Relaxed structures from a DFT study of Sb on Si's site next to interstitial C in Si (Fd-3m)

They can include metastable forms and reference structures, such as a clean host or a free molecule. Learned potentials proposed many of the starting structures, and made any amorphous part.

A periodic cell (CSbSi255, charge +1), relaxed in DD-r2SCAN (8.5% exact exchange):
257
Lattice="-10.8755 10.8755 10.8755 10.8755 -10.8755 10.8755 10.8755 10.8755 -10.8755" pbc="T T T"
Si 10.894 8.194 -8.164
Si 9.497 12.224 -6.795
Si 9.595 6.921 -6.685
Si 6.904 9.62 -6.559
Si 10.887 5.436 -5.406
Si 8.151 13.596 -5.431
Si 5.415 5.385 -5.276
Si 8.21 8.178 -5.276
Si 5.419 10.937 -5.323
Si 9.508 4.086 -4.058
Si 14.948 4.105 -4.106
Si 12.245 6.808 -4.056
Si 4.082 14.945 -4.084
Si 4.041 4.024 -3.984
Si 6.804 6.79 -3.998
Si 4.07 9.524 -4.015
Si 9.57 9.553 -3.984
Si 6.808 12.281 -4.013
Si 5.437 2.687 -2.667
Si 10.876 2.718 -2.715
Si 2.695 5.433 -2.671
Si 8.167 5.427 -2.667
Si 13.6 5.436 -2.71
Si 5.432 8.162 -2.669
Si 10.907 8.157 -2.667
Si 2.704 10.89 -2.682
Si 8.161 10.899 -2.671
Si 5.432 13.625 -2.68
Si 9.518 1.359 -1.354
Si 12.235 4.076 -1.353
Si 17.666 4.074 -1.365
Si 4.074 17.673 -1.363
Si 4.068 1.336 -1.33
Si 1.339 4.07 -1.332
Si 6.795 4.066 -1.327
Si 4.069 6.793 -1.328
Si 9.528 6.798 -1.327
Si 1.347 9.518 -1.337
Si 6.801 9.525 -1.328
Si 4.075 12.247 -1.337
Si 5.439 -0.014 0.014
Si 2.709 2.711 0.014
Si 8.164 2.707 0.015
Si 13.602 2.709 -0.008
Si 19.022 2.708 -0.001
Si -0.018 5.435 0.016
Si 5.435 5.433 0.02
Si 10.887 5.43 0.015
Si 16.312 5.432 -0.001
Si 2.708 8.16 0.018
Si 8.161 8.159 0.02
Si 5.434 10.886 0.018
Si 2.712 13.609 0.009
Si 2.713 19.036 -0.007
Si 17.648 1.35 1.35
Si 6.8 1.349 1.367
Si 12.308 1.286 1.356
Si 1.345 1.352 1.363
Si 9.547 4.047 1.368
Si 4.071 4.071 1.369
Si 14.955 4.069 1.356
Si 1.347 6.795 1.368
Si 6.805 6.789 1.37
Si 12.245 6.794 1.367
Si 4.071 9.523 1.368
Si 9.523 9.522 1.369
Si 6.799 12.247 1.368
Si 1.341 12.253 1.359
Si 4.076 14.966 1.363
Si 1.356 17.679 1.358
Si 5.438 -2.716 2.716
Si 10.881 -2.718 2.721
Si 13.717 -0.123 2.684
Si 2.72 0.004 2.715
Si 8.164 -0.009 2.719
Si 19 -0.014 2.718
Si -0.017 2.709 2.72
Si 5.44 2.714 2.719
Si 10.926 2.668 2.708
Si 16.312 2.713 2.721
Si 2.709 5.433 2.72
Si 8.176 5.418 2.716
Si 13.603 5.429 2.719
Si -0.013 8.159 2.719
Si 5.438 8.156 2.719
Si 10.88 8.154 2.719
Si 2.704 10.89 2.718
Si 8.16 10.885 2.72
Si -0.025 13.619 2.724
Si 5.435 13.607 2.719
Si 2.717 16.327 2.719
Si 16.311 -2.718 3.348
Si 4.076 -4.063 4.075
Si 9.519 -4.073 4.082
Si 6.8 -1.366 4.074
Si 12.266 -1.378 4.072
Si 1.37 -1.34 4.09
Si 9.535 1.344 4.07
Si 14.972 1.327 4.072
Si 4.079 1.356 4.072
Si 1.345 4.07 4.071
Si 6.804 4.071 4.071
Si 12.25 4.058 4.07
Si 17.667 4.075 4.082
Si -1.378 6.796 4.068
Si 4.072 6.797 4.07
Si 9.522 6.79 4.071
Si 1.347 9.524 4.07
Si 6.797 9.521 4.07
Si -1.379 12.243 4.072
Si 4.07 12.247 4.07
Si 1.351 14.973 4.072
Si 14.848 -4.185 4.316
Si 5.438 -5.418 5.424
Si 10.873 -5.432 5.445
Si 2.719 -2.713 5.444
Si 8.158 -2.719 5.44
Si -0.004 0.007 5.448
Si 5.436 -0.012 5.424
Si 10.897 -0.012 5.43
Si 2.711 2.712 5.422
Si 8.167 2.706 5.42
Si 13.606 2.696 5.43
Si -5.438 5.436 5.44
Si -0.02 5.434 5.418
Si 5.438 5.434 5.42
Si 10.888 5.426 5.42
Si -2.739 8.156 5.424
Si 2.71 8.161 5.421
Si 8.159 8.156 5.42
Si -5.444 10.875 5.444
Si -0.013 10.885 5.426
Si 5.433 10.884 5.421
Si 2.709 13.607 5.426
Si -2.718 13.583 5.47
Si 13.531 -2.7 5.553
Si 9.512 -6.795 6.798
Si 6.796 -4.075 6.799
Si 4.079 -1.355 6.801
Si 9.524 -1.363 6.792
Si 6.801 1.342 6.768
Si 1.359 1.367 6.801
Si 12.24 1.354 6.797
Si -1.363 4.081 6.798
Si 4.072 4.071 6.766
Si 9.523 4.071 6.774
Si -4.082 6.798 6.799
Si 1.335 6.799 6.759
Si 6.793 6.801 6.773
Si 12.252 6.792 6.768
Si -6.803 9.515 6.801
Si -1.387 9.521 6.769
Si 4.07 9.524 6.774
Si 9.523 9.522 6.766
Si -4.089 12.225 6.82
Si 1.348 12.246 6.779
Si 6.795 12.259 6.759
Si 12.187 -4.09 6.863
Si 8.155 -0.005 8.142
Si 5.431 2.694 8.109
Si 10.875 2.719 8.147
Si 2.689 5.428 8.097
Si 8.159 5.435 8.115
Si 13.599 5.438 8.142
Si -0.035 8.155 8.108
Si 5.431 8.162 8.125
Si 10.9 8.163 8.109
Si 2.708 10.886 8.125
Si 8.166 10.904 8.097
Si 5.438 13.628 8.108
Si 10.87 -8.154 8.16
Si 8.152 -5.437 8.16
Si 5.436 -2.717 8.158
Si 10.844 -2.713 8.196
Si 2.718 0.005 8.16
Si -0.003 2.724 8.16
Si -2.72 5.442 8.16
Si -5.44 8.158 8.158
Si -2.718 10.869 8.165
Si 6.798 4.049 9.44
Si 4.028 6.791 9.436
Si 9.545 6.796 9.44
Si 1.307 9.526 9.442
Si 6.803 9.566 9.436
Si 4.067 12.286 9.442
Si 4.082 -4.078 9.521
Si 9.493 -4.081 9.538
Si 6.797 -1.356 9.513
Si 1.382 -1.35 9.546
Si -1.351 1.38 9.544
Si 4.08 1.37 9.511
Si 9.517 1.352 9.5
Si -4.076 4.1 9.538
Si 1.36 4.089 9.506
Si 12.242 4.077 9.5
Si -1.356 6.803 9.51
Si -4.08 9.512 9.521
Si 12.224 9.514 9.511
Si 9.505 12.234 9.506
Si 5.382 5.372 10.741
Si 8.222 8.213 10.741
Si 8.128 2.705 10.836
Si 10.889 5.466 10.836
Si 2.644 8.156 10.769
Si 5.437 10.949 10.77
Si 2.732 -2.72 10.89
Si 8.139 -2.716 10.885
Si 0.007 0.009 10.889
Si 5.434 0.005 10.868
Si 10.86 0.006 10.885
Si -2.717 2.737 10.892
Si 2.719 2.734 10.872
Si 0.01 5.447 10.874
Si -5.441 5.454 10.885
Si -2.714 8.158 10.874
Si 0.009 10.867 10.867
Si 10.86 10.875 10.872
Si 6.534 7.06 11.82
Si 4.147 9.446 11.982
Si 9.538 4.056 12.136
Si 9.499 -6.806 12.239
Si 6.786 -4.081 12.236
Si 4.085 -1.355 12.238
Si 9.503 -1.357 12.238
Si 1.367 1.373 12.238
Si 6.79 1.362 12.234
Si -1.351 4.095 12.239
Si 4.08 4.101 12.232
Si -4.076 6.808 12.236
Si 1.368 6.822 12.225
Si -6.802 9.509 12.238
Si -1.351 9.515 12.232
Si 9.493 9.514 12.232
C 5.376 8.218 12.497
Sb 7.987 5.607 13.549
Si 8.142 -5.443 13.592
Si 5.434 -2.719 13.592
Si 2.714 -0.002 13.59
Si 8.142 0.002 13.594
Si 0.009 2.735 13.595
Si 5.4 2.7 13.587
Si -2.715 5.452 13.592
Si 2.732 5.469 13.594
Si 4.084 -4.082 14.95
Si 1.362 -1.361 14.948
Si -1.352 1.373 14.947
Si -4.078 4.096 14.944
Si 6.781 -1.358 14.951
Si 4.058 1.349 14.965
Si 1.369 4.097 14.956
Si 6.673 4 15.066
Si 2.73 -2.717 16.299
Si 0.007 0.007 16.298
Si -2.716 2.738 16.293
Si 2.711 2.722 16.323
Si 1.352 1.36 17.676
Si 2.713 0 19.036

A periodic cell (CSbSi255, net moment 1 μB), relaxed in DD-r2SCAN (8.5% exact exchange):
257
Lattice="-10.8755 10.8755 10.8755 10.8755 -10.8755 10.8755 10.8755 10.8755 -10.8755" pbc="T T T"
Si 10.888 8.192 -8.165
Si 9.492 12.217 -6.795
Si 9.576 6.932 -6.686
Si 6.89 9.606 -6.56
Si 10.876 5.442 -5.417
Si 8.148 13.592 -5.429
Si 5.438 16.309 -5.437
Si 5.388 5.379 -5.272
Si 8.215 8.206 -5.272
Si 5.428 10.933 -5.337
Si 9.505 4.089 -4.062
Si 14.948 4.105 -4.106
Si 12.239 6.807 -4.06
Si 4.083 14.943 -4.084
Si 4.042 4.015 -3.968
Si 6.8 6.794 -4.017
Si 4.071 9.523 -4.029
Si 9.579 9.552 -3.968
Si 6.801 12.277 -4.014
Si 5.436 2.679 -2.658
Si 10.873 2.721 -2.72
Si 2.693 5.433 -2.671
Si 8.16 5.434 -2.677
Si 13.597 5.438 -2.715
Si 5.433 8.161 -2.679
Si 10.915 8.158 -2.658
Si 2.709 10.885 -2.689
Si 8.161 10.902 -2.671
Si 5.435 13.625 -2.678
Si 9.518 1.359 -1.356
Si 12.235 4.076 -1.356
Si 17.667 4.072 -1.365
Si 4.073 17.673 -1.364
Si 4.068 1.329 -1.323
Si 1.337 4.071 -1.331
Si 6.797 4.067 -1.33
Si 4.07 6.795 -1.333
Si 9.527 6.797 -1.33
Si 1.347 9.52 -1.339
Si 6.799 9.524 -1.333
Si 4.074 12.247 -1.339
Si 5.438 -0.019 0.019
Si 2.707 2.709 0.014
Si 8.164 2.709 0.013
Si 13.6 2.708 -0.011
Si 19.018 2.703 0.002
Si 5.434 5.434 0.017
Si 10.885 5.43 0.013
Si 16.31 5.431 -0.003
Si 2.709 8.159 0.016
Si 8.16 8.16 0.017
Si 5.435 10.885 0.016
Si 2.71 13.608 0.007
Si 2.71 19.033 -0.007
Si 17.646 1.339 1.35
Si 6.801 1.349 1.366
Si 12.309 1.285 1.357
Si 1.342 1.35 1.363
Si 9.548 4.046 1.368
Si 4.071 4.071 1.367
Si 14.955 4.067 1.354
Si 1.346 6.796 1.366
Si 6.806 6.788 1.368
Si 12.245 6.793 1.366
Si 4.073 9.521 1.366
Si 9.523 9.523 1.367
Si 6.798 12.248 1.366
Si 1.341 12.253 1.361
Si 4.073 14.967 1.362
Si 1.35 17.678 1.356
Si 5.437 -2.717 2.719
Si 10.887 -2.717 2.719
Si 13.719 -0.125 2.676
Si 2.718 0.003 2.715
Si 8.167 -0.009 2.718
Si 18.991 -0.025 2.73
Si -0.02 2.705 2.724
Si 5.44 2.714 2.718
Si 10.927 2.667 2.706
Si 16.311 2.707 2.719
Si 2.708 5.433 2.719
Si 8.176 5.418 2.715
Si 13.603 5.428 2.718
Si -0.014 8.16 2.718
Si 5.439 8.155 2.717
Si 10.88 8.154 2.718
Si 2.706 10.888 2.715
Si 8.161 10.886 2.719
Si -0.026 13.62 2.716
Si 5.434 13.608 2.718
Si 2.712 16.327 2.717
Si 16.522 -2.927 3.357
Si 4.073 -4.065 4.075
Si 9.524 -4.072 4.08
Si 6.802 -1.367 4.073
Si 12.272 -1.375 4.07
Si 1.364 -1.34 4.088
Si 9.537 1.343 4.07
Si 14.969 1.322 4.07
Si 4.078 1.355 4.071
Si 1.344 4.069 4.07
Si 6.804 4.071 4.07
Si 12.251 4.057 4.07
Si 17.666 4.07 4.08
Si -1.38 6.796 4.066
Si 4.072 6.797 4.069
Si 9.523 6.79 4.07
Si 1.346 9.525 4.068
Si 6.797 9.522 4.069
Si -1.379 12.249 4.07
Si 4.069 12.248 4.068
Si 1.346 14.973 4.07
Si 14.864 -4.172 4.316
Si 5.437 -5.418 5.424
Si 10.878 -5.43 5.447
Si 2.715 -2.713 5.443
Si 8.161 -2.72 5.439
Si 5.436 -0.013 5.422
Si 10.9 -0.014 5.428
Si 2.712 2.712 5.423
Si 8.168 2.706 5.419
Si 13.608 2.694 5.428
Si -0.022 5.434 5.416
Si 5.438 5.435 5.42
Si 10.888 5.426 5.419
Si -2.739 8.157 5.424
Si 2.709 8.163 5.419
Si 8.159 8.156 5.42
Si -5.444 10.879 5.443
Si -0.016 10.888 5.424
Si 5.431 10.885 5.419
Si 2.706 13.61 5.424
Si 13.537 -2.709 5.538
Si -0.005 0.006 5.453
Si -2.724 13.594 5.458
Si 9.514 -6.792 6.797
Si 6.797 -4.075 6.798
Si 4.078 -1.355 6.8
Si 9.527 -1.364 6.792
Si 6.802 1.34 6.767
Si 1.359 1.367 6.8
Si 12.24 1.354 6.798
Si -1.365 4.08 6.797
Si 4.073 4.071 6.767
Si 9.524 4.07 6.773
Si -4.082 6.797 6.798
Si 1.332 6.799 6.756
Si 6.793 6.801 6.774
Si 12.254 6.792 6.767
Si -6.802 9.516 6.8
Si -1.386 9.522 6.769
Si 4.07 9.524 6.773
Si 9.523 9.521 6.767
Si -4.089 12.231 6.815
Si 1.347 12.247 6.777
Si 6.795 12.262 6.756
Si 12.192 -4.083 6.862
Si 8.158 -0.006 8.141
Si 5.435 2.693 8.108
Si 10.875 2.719 8.147
Si 2.687 5.43 8.094
Si 8.161 5.433 8.114
Si 13.6 5.436 8.141
Si -0.033 8.158 8.108
Si 5.431 8.163 8.125
Si 10.901 8.159 8.108
Si 2.707 10.887 8.124
Si 8.165 10.907 8.094
Si 5.436 13.627 8.108
Si 10.869 -8.154 8.16
Si 8.152 -5.438 8.16
Si 5.436 -2.717 8.157
Si 10.844 -2.717 8.198
Si 2.72 0.007 8.162
Si -0.003 2.725 8.16
Si -2.719 5.442 8.16
Si -5.44 8.158 8.157
Si -8.164 10.874 8.162
Si -2.719 10.873 8.161
Si 6.801 4.045 9.439
Si 4.022 6.791 9.433
Si 9.549 6.793 9.439
Si 1.311 9.525 9.443
Si 6.803 9.572 9.433
Si 4.069 12.283 9.443
Si 4.081 -4.078 9.518
Si 9.491 -4.081 9.54
Si 6.797 -1.355 9.512
Si -1.353 1.381 9.545
Si 4.081 1.372 9.512
Si 9.514 1.355 9.502
Si -4.076 4.103 9.54
Si 1.361 4.09 9.506
Si 12.239 4.08 9.502
Si -1.354 6.803 9.511
Si -4.079 9.513 9.518
Si 12.222 9.513 9.511
Si 9.504 12.233 9.506
Si 1.389 -1.35 9.552
Si 5.381 5.373 10.726
Si 8.221 8.213 10.726
Si 8.138 2.713 10.842
Si 10.881 5.456 10.842
Si 2.655 8.165 10.773
Si 5.429 10.939 10.773
Si 10.854 -5.442 10.894
Si 2.738 -2.719 10.894
Si 8.138 -2.716 10.886
Si 0.009 0.012 10.89
Si 5.436 0.008 10.869
Si 10.862 0.008 10.883
Si -2.715 2.74 10.894
Si 2.723 2.739 10.874
Si -5.441 5.456 10.886
Si 0.015 5.451 10.878
Si -2.713 8.159 10.872
Si 0.01 10.869 10.864
Si 10.855 10.871 10.874
Si 6.514 7.081 11.786
Si 4.155 9.439 12.009
Si 9.497 -6.809 12.24
Si 6.784 -4.082 12.236
Si 4.089 -1.353 12.241
Si 9.503 -1.355 12.237
Si 1.368 1.377 12.238
Si 6.792 1.369 12.232
Si -1.348 4.098 12.24
Si 4.082 4.11 12.231
Si 9.522 4.072 12.161
Si -4.075 6.81 12.236
Si 1.38 6.823 12.225
Si -6.804 9.505 12.241
Si -1.348 9.514 12.23
Si 9.484 9.512 12.231
C 5.374 8.22 12.511
Si 8.14 -5.445 13.591
Si 5.436 -2.719 13.594
Si 2.716 0.001 13.591
Si 8.142 0.006 13.593
Si 0.014 2.739 13.599
Si 5.402 2.706 13.587
Si -2.712 5.454 13.591
Si 2.744 5.479 13.605
Sb 7.926 5.668 13.552
Si 4.085 -4.083 14.949
Si 1.363 -1.36 14.946
Si -1.351 1.374 14.946
Si -4.077 4.099 14.941
Si 6.783 -1.355 14.951
Si 4.059 1.354 14.964
Si 1.377 4.102 14.956
Si 6.662 4.018 15.066
Si 2.731 -2.718 16.298
Si 0.006 0.006 16.298
Si -2.715 2.741 16.292
Si 2.713 2.724 16.328
Si 1.352 1.359 17.676

A periodic cell (CSbSi255, charge -1), relaxed in DD-r2SCAN (8.5% exact exchange):
257
Lattice="-10.8755 10.8755 10.8755 10.8755 -10.8755 10.8755 10.8755 10.8755 -10.8755" pbc="T T T"
Si 10.886 8.187 -8.166
Si 9.488 12.21 -6.795
Si 9.57 6.952 -6.675
Si 6.864 9.599 -6.56
Si 10.869 5.443 -5.43
Si 8.147 13.588 -5.428
Si 5.44 16.307 -5.438
Si 5.362 5.38 -5.264
Si 8.213 8.231 -5.264
Si 5.425 10.938 -5.34
Si 9.502 4.092 -4.068
Si 12.233 6.804 -4.066
Si 4.084 14.943 -4.083
Si 4.034 4.014 -3.956
Si 6.797 6.797 -4.029
Si 4.068 9.526 -4.032
Si 9.58 9.559 -3.956
Si 6.798 12.277 -4.013
Si 5.435 2.676 -2.657
Si 10.871 2.722 -2.724
Si 2.686 5.432 -2.665
Si 8.155 5.439 -2.684
Si 13.594 5.438 -2.718
Si 5.433 8.161 -2.685
Si 10.918 8.159 -2.657
Si 2.709 10.885 -2.688
Si 8.161 10.908 -2.665
Si 5.436 13.626 -2.675
Si 9.521 1.359 -1.358
Si 12.235 4.073 -1.358
Si 17.667 4.07 -1.364
Si 4.071 17.673 -1.365
Si 4.068 1.327 -1.322
Si 1.333 4.071 -1.327
Si 6.797 4.068 -1.333
Si 4.069 6.797 -1.335
Si 9.525 6.796 -1.333
Si 1.345 9.523 -1.338
Si 6.797 9.525 -1.335
Si 4.071 12.249 -1.338
Si 5.436 -0.023 0.02
Si 2.704 2.707 0.015
Si 8.165 2.709 0.011
Si 13.601 2.704 -0.012
Si 19.016 2.7 0.005
Si 5.434 5.433 0.015
Si 10.885 5.429 0.011
Si 16.309 5.431 -0.005
Si 2.708 8.16 0.015
Si 8.161 8.16 0.015
Si 5.434 10.886 0.015
Si 2.705 13.608 0.007
Si 2.706 19.027 -0.004
Si 1.338 1.347 1.362
Si 6.801 1.348 1.365
Si 12.318 1.276 1.359
Si 17.648 1.332 1.353
Si 9.552 4.042 1.368
Si 4.07 4.07 1.366
Si 14.956 4.065 1.353
Si 1.345 6.796 1.366
Si 6.809 6.784 1.366
Si 12.246 6.793 1.365
Si 4.076 9.517 1.367
Si 9.523 9.524 1.366
Si 6.797 12.249 1.366
Si 1.341 12.253 1.367
Si 4.068 14.968 1.361
Si 1.34 17.67 1.351
Si 5.436 -2.72 2.72
Si 10.89 -2.716 2.719
Si 13.73 -0.136 2.679
Si 2.716 0.002 2.716
Si 8.167 -0.01 2.717
Si 18.98 -0.037 2.739
Si -0.023 2.7 2.726
Si 5.44 2.714 2.717
Si 10.932 2.662 2.705
Si 16.31 2.703 2.719
Si 2.707 5.433 2.719
Si 8.179 5.415 2.714
Si 13.604 5.426 2.717
Si -0.016 8.162 2.717
Si 5.443 8.151 2.715
Si 10.88 8.153 2.717
Si 2.709 10.885 2.709
Si 8.161 10.887 2.719
Si -0.036 13.63 2.69
Si 5.432 13.609 2.717
Si 2.705 16.327 2.717
Si 16.667 -3.073 3.373
Si 4.07 -4.068 4.075
Si 9.527 -4.072 4.08
Si 6.802 -1.369 4.072
Si 12.269 -1.371 4.073
Si 1.36 -1.342 4.085
Si 9.536 1.344 4.071
Si 14.965 1.325 4.073
Si 4.078 1.355 4.07
Si 1.343 4.068 4.07
Si 6.804 4.071 4.07
Si 12.25 4.057 4.071
Si 17.665 4.067 4.08
Si -1.382 6.797 4.063
Si 4.072 6.796 4.069
Si 9.522 6.789 4.07
Si 1.346 9.528 4.066
Si 6.798 9.521 4.069
Si 4.066 12.248 4.066
Si -1.372 12.258 4.061
Si 1.336 14.966 4.061
Si 14.87 -4.145 4.315
Si 5.435 -5.42 5.425
Si 10.881 -5.429 5.447
Si 2.712 -2.713 5.441
Si 8.163 -2.721 5.438
Si 5.437 -0.015 5.42
Si 10.899 -0.011 5.429
Si 2.714 2.713 5.424
Si 8.168 2.705 5.418
Si 13.605 2.695 5.429
Si -0.026 5.434 5.412
Si 5.439 5.436 5.42
Si 10.888 5.425 5.418
Si -2.737 8.159 5.425
Si 2.708 8.164 5.417
Si 8.158 8.155 5.42
Si -0.017 10.892 5.42
Si 5.43 10.886 5.417
Si -2.725 13.6 5.446
Si 2.702 13.611 5.42
Si 13.531 -2.707 5.536
Si -0.005 0.005 5.456
Si 9.515 -6.791 6.796
Si 6.797 -4.076 6.797
Si 4.076 -1.356 6.798
Si 9.526 -1.366 6.792
Si 6.803 1.334 6.764
Si 1.36 1.367 6.8
Si 12.238 1.356 6.802
Si -1.366 4.079 6.796
Si 4.076 4.07 6.769
Si 9.525 4.069 6.774
Si -4.082 6.797 6.797
Si 1.329 6.799 6.75
Si 6.795 6.799 6.776
Si 12.259 6.791 6.764
Si -1.382 9.523 6.771
Si 4.071 9.523 6.772
Si 9.524 9.518 6.769
Si -4.086 12.236 6.81
Si 1.348 12.246 6.776
Si 6.794 12.265 6.75
Si 4.07 14.976 6.771
Si 12.193 -4.079 6.863
Si 8.162 -0.006 8.142
Si 5.441 2.689 8.106
Si 2.681 5.431 8.088
Si 8.162 5.431 8.116
Si 13.599 5.432 8.142
Si -0.028 8.159 8.112
Si 5.431 8.162 8.126
Si 10.905 8.152 8.106
Si 2.708 10.886 8.125
Si 8.163 10.912 8.088
Si 5.435 13.621 8.112
Si 10.868 -8.155 8.161
Si 8.151 -5.439 8.161
Si 5.437 -2.716 8.156
Si 10.843 -2.718 8.2
Si 2.722 0.008 8.163
Si -0.002 2.726 8.161
Si 10.874 2.719 8.154
Si -2.718 5.442 8.161
Si -5.441 8.157 8.156
Si -2.72 10.875 8.158
Si 6.813 4.032 9.437
Si 4.015 6.788 9.427
Si 9.562 6.781 9.437
Si 6.805 9.579 9.427
Si 4.08 -4.078 9.516
Si 9.489 -4.08 9.542
Si 6.796 -1.353 9.511
Si -1.353 1.386 9.548
Si 4.084 1.374 9.512
Si 9.505 1.361 9.508
Si -4.077 4.105 9.542
Si 1.362 4.091 9.506
Si 12.232 4.089 9.508
Si -1.351 6.803 9.511
Si -4.08 9.514 9.516
Si 1.323 9.52 9.452
Si 12.22 9.509 9.512
Si 9.502 12.232 9.506
Si 4.074 12.271 9.452
Si 1.392 -1.35 9.553
Si 5.381 5.363 10.695
Si 8.231 8.213 10.695
Si 2.672 8.165 10.788
Si 5.429 10.922 10.788
Si 10.85 -5.443 10.897
Si 2.741 -2.718 10.896
Si 8.136 -2.714 10.888
Si 0.011 0.014 10.89
Si 5.442 0.013 10.871
Si 10.861 0.014 10.882
Si -2.714 2.744 10.897
Si 2.729 2.745 10.876
Si 8.163 2.732 10.862
Si 10.862 5.431 10.862
Si -5.443 5.457 10.888
Si 0.019 5.453 10.88
Si -2.713 8.16 10.871
Si 0.014 10.868 10.863
Si 10.849 10.865 10.876
Si 6.516 7.078 11.713
Si 4.19 9.404 12.05
Si 9.495 -6.812 12.242
Si 6.783 -4.081 12.235
Si 9.502 -1.35 12.237
Si 4.092 -1.35 12.241
Si 1.372 1.38 12.237
Si 6.8 1.379 12.226
Si -1.345 4.099 12.242
Si 4.089 4.119 12.231
Si 9.468 4.126 12.225
Si -4.076 6.811 12.235
Si 1.386 6.822 12.229
Si -6.808 9.501 12.241
Si -1.346 9.514 12.229
Si 9.474 9.504 12.231
C 5.409 8.185 12.542
Si 8.137 -5.446 13.591
Si 5.438 -2.717 13.595
Si 2.716 0.003 13.592
Si 8.143 0.013 13.593
Si 0.018 2.741 13.602
Si 5.407 2.708 13.585
Si -2.712 5.457 13.591
Si 2.755 5.489 13.615
Sb 7.766 5.828 13.65
Si 4.088 -4.084 14.947
Si 1.364 -1.36 14.945
Si -1.349 1.375 14.945
Si -4.079 4.101 14.939
Si 6.786 -1.351 14.95
Si 4.06 1.359 14.961
Si 1.384 4.106 14.956
Si 6.642 4.024 15.076
Si 2.734 -2.719 16.295
Si 0.005 0.004 16.299
Si 5.431 0.007 16.317
Si -2.715 2.744 16.288
Si 2.713 2.724 16.331
Si 4.074 -1.358 17.674
Si 1.351 1.358 17.676
Si 2.71 -0.004 19.038
